DFT results

ML GaSe atop polar ML CuBiP2Se6, √3×√3 on 1×1 cells, rotated by 30°, the polar layer strained to fit, as the polar layer's dipole switches from away from GaSe to toward it | rev-vdW-DF2 (remark: not checked against measurements) | change in the electrostatic potential step ΔV (vacuum above minus vacuum below) 0.578 V | change in the interlayer electrostatic potential offset (mean over GaSe atoms minus mean over polar-layer atoms) 0.274 V